First-principles data

When [Ni(H2O)6]²⁺(aq) + C6H5N3(aq) ⇌ [Ni(C6H5N3)(H2O)5]²⁺(aq) + H2O (ligand, in any protonation state: benzotriazole) is calculated with PBE0-D3(BJ)/SMD//B3LYP-D4 with no outer waters (remark: the same calculation in ωB97M-V/SMD missed its lab check; the method's mean absolute error on like measurements is 8.8 log units), the binding constant expressed as log10 K at 25 °C is 2.5.

When the ligand exchange reaction [Fe(H2O)6]³⁺ + CH3S⁻ → [Fe(CH3S)(H2O)5]²⁺ + H2O in water (ligand, in any protonation state: methanethiolate) is calculated with ωB97M-V/C-PCM//B3LYP-D4 with no outer waters (remark: the same calculation in ωB97M-V/SMD missed its lab check; a ligand is largely a radical, so the oxidation state is only formal), the binding constant expressed as log10 K at 25 °C is 33.3.

We ran PBE0-D3(BJ)/SMD//B3LYP-D4 with no outer waters on the aqueous equilibrium [Ga(H2O)6]³⁺ + C2H2O2S²⁻ ⇌ [Ga(C2H2O2S)(H2O)4]⁺ + 2 H2O (ligand, in any protonation state: thioglycolate) (remark: the same calculation in ωB97M-V/SMD missed its lab check; the method's mean absolute error on like measurements is 8.8 log units) and found that its binding constant expressed as log10 K at 25 °C is 37.7.

We ran LC-ωPBE-D3(BJ)/SMD//B3LYP-D4 with no outer waters on inner-sphere complex formation in water ([In(H2O)6]³⁺ + F⁻ ⇌ [InF(H2O)5]²⁺ + H2O) (remark: the same calculation in ωB97M-V/SMD missed its lab check; the method's mean absolute error on like measurements is 8.8 log units) and found that its binding constant expressed as log10 K at 25 °C is 20.3.